Calculated properties

Formula; Case; Method; Remark; Site-projected moment of Sn (Hirshfeld scheme) [μB]; Total magnetization [μB]
one Sn atom on a free-standing octahedral (1T) HfSe2 monolayer missing one Se atom from the upper face and a nearest Se atom from the lower face; at the transition state for crossing the sheet; r2SCAN+rVV10; the spin state depends on the k-mesh; 0.27; 0.0